{"compound": "gaseous ReO3(OH)⁻", "system": "doublet, anion of: hydroxotrioxorhenium", "method": "ωB97X-D3(BJ)", "highest spin population (Hirshfeld) on one monatomic O ligand of the Re center": 0.26, "unpaired spin population on the hydroxyl ligand from Hirshfeld analysis": 0.07}